Simulation summary

* germanium (Ge) [Fd-3m, No. 227], Shockley partial with its Burgers vector at 90° to the dislocation line, Burgers vector 1/6⟨112⟩, line along ⟨110⟩, glide plane (111), core structure: glide set, with the double-period reconstruction, dipole array with cores 20 Å apart: r2SCAN meta-GGA (remark: not checked against measurements) minimum bond angle at the core 94 deg, max. bond angle in the core region 134 deg, minimum relative change in atomic Voronoi volume at the dislocation core, relative to bulk -5.8 %, upper limit of the per-atom Voronoi volume change with respect to the perfect crystal, core region 7.2 %